Computed values

When Ga$_{2}$PdSrSi [C2] is calculated with r2SCAN+SOC, the mean atomic volume is 19 A^3/atom. When a (111) film of SrTl3 (about 8 Å thick, with Ba for the outermost Sr) is calculated with optB88-vdW, the work function Φ is 3.1 eV. When Pt$_{3}$CoIr$_{4}$Sr$_{8}$ [R3m] is calculated with PBEsol, the mass per unit volume is 6.867 g/cm³, the nearest-neighbor distance averaged over all atoms is 2.768 angstrom, the cell parameter a is 8.609 angstrom, the unit-cell edge length c is 23.90 angstrom, the average bond length from Pt to its 3 closest atoms is 2.536 angstrom and the average bond length from Co to its 3 closest atoms is 2.341 angstrom. When In$_{3}$GaMg$_{2}$O$_{8}$ [R3m] is calculated with PBEsol, the formation energy is -2.0 eV/atom. We ran SOGGA on the (001) surface of ThPt2 [I4/mmm] (7.2 Å film) and found that its work function Φ is 3.5 eV. We ran LDA on a film with its surfaces parallel to the (10$\bar{1}$0) planes of In$_{3}$PdIr$_{2}$Mg$_{3}$ (about 13 Å thick (on the ordered crystal's own axes), with Hg for the outermost In) and found that its DOS within ~0.2 eV of E$_{F}$ is 0.451 states/eV per atom. When the (110) surface of Hf3MnIr2 [P4/mmm] (6.9 Å film) is calculated with r2SCAN+rVV10, the work function Φ is 4.3 eV. When Te-site Bi in Zn$_{4}$S$_{3}$Te [Amm2] (1 in 4) is calculated with HSE06 (remark: doubtful: a hybrid seldom loses a moment, so this one has probably kept a false state from its start), the calculated largest eigenvalue gap in the neighborhood of the Fermi level is 0.455 eV, the calculated energy gap between occupied and unoccupied states is 0.000 eV, the net μ$_{spin}$ per cell is 0.000 Bohr magnetons and the largest single-site spin moment (m$_{max}$) is 0.000 Bohr magnetons. When the (100) face of SnMg$_{2}$SiP$_{4}$ [I$\bar{4}$] (5.8 Å film) is calculated with PBEsol, the valence band maximum below the vacuum level is 5.1 eV. When a neutral Sb-site vacancy in Sc$_{2}$AsSb [P6$_{3}$/mmc] (32-atom cell, from the pure elements) is calculated with HSE06 (remark: doubtful: it includes the strain energy of another functional's geometry), the defect formation energy is 3.1 eV. When As substituting for O (site 3 of 3) in Li3ScB2O6 [P21/c] (1 in 24) is calculated with PBEsol, the calculated largest eigenvalue gap in the neighborhood of the Fermi level is 2.330 eV and the calculated energy gap between occupied and unoccupied states is 0.419 eV. We ran PBEsol on TaZr$_{3}$Si$_{2}$ [Fmm2] and found that its DOS within ~0.4 eV of E$_{F}$ is 0.464 states/eV per atom. When Ge-site In in Hf$_{3}$Ge$_{2}$ [P4/mbm] (1 in 12) is calculated with optB88-vdW, the DOS within ~0.4 eV of E$_{F}$ is 0.696 states/eV per atom. We ran HSE06 on Au-site Zn in B11 AuTi (1 in 16) and found that its DOS within ~0.4 eV of E$_{F}$ is 0.367 states/eV per atom. We ran r2SCAN on a neutral Al-site vacancy (next to 12 Al, 1 Ru and 1 Y) in Al$_{11}$RuY [P$\bar{1}$] (26-atom cell, from the pure elements) and found that its defect formation energy is 0.9 eV. When HfS [I41md] is calculated with HISS, the calculated energy band gap is 0.4 eV.